DFT results

At the DFT-PBEsol level, monoclinic MgZn5S2Te4 (Cm) shows a bulk elastic modulus of 54 GPa.
According to DFT-PBEsol, tetragonal TiTa2W3 (P4/mmm) has a bulk elastic modulus of 239 GPa.
According to EAM (force field), tetragonal Pt8Pd (I4/mmm) has a bulk elastic modulus of 284 GPa.
According to MACE-MPA-0 (machine-learned potential), tetragonal VTiTaO6 (P4_2nm) has a bulk elastic modulus of 199 GPa.
At the PET-OMAD-S (machine-learned potential) level, tetragonal CuAuCdSnTe4 (I-4) shows a bulk elastic modulus of 48 GPa.
At the DFT-HSE06 level, trigonal Au2AgGa2 (P-3m1) (remark: doubtful: it relaxed to a cell whose proportions differ from the given one's by over 8%) shows a bulk elastic modulus of 82 GPa.
At the PET-MAD-S 1.6 (machine-learned potential) level, cubic SrSnF6 (Fm-3m) shows a bulk elastic modulus of 52 GPa.
According to DFT-HSE06, tetragonal TaVSi2P2 (P4mm) has a bulk elastic modulus of 188 GPa.
At the DFT-PBEsol level, tetragonal KCdSb (P4/nmm) shows a bulk elastic modulus of 25 GPa.
According to DFT (LDA), half-Heusler TiIrAs (F-43m) has a bulk elastic modulus of 197 GPa.
According to DFT-PBEsol, orthorhombic CsCuS (Cmcm) has a bulk elastic modulus of 18 GPa.
According to DFT-PBEsol, monoclinic PdCoSi2 (P2_1) has a bulk elastic modulus of 209 GPa.
According to PET-OMAD-S (machine-learned potential), rhombohedral VW4 (R-3m) has a bulk elastic modulus of 271 GPa.
At the Stillinger-Weber (force field) level, monoclinic ordered Cd0.4Zn0.6S0.6Te0.4 (Cm) shows a bulk elastic modulus of 76 GPa.
At the DFT-PBEsol level, rhombohedral Al4P3N (R3m) shows a bulk elastic modulus of 98 GPa.
At the DFT-PBEsol level, cubic MgCaScIn (F-43m) shows a bulk elastic modulus of 48 GPa.